{"compound": "Os₃Al", "space_group": "Fm3̄m", "method": "AM05", "volume [Å³/atom]": 13.9}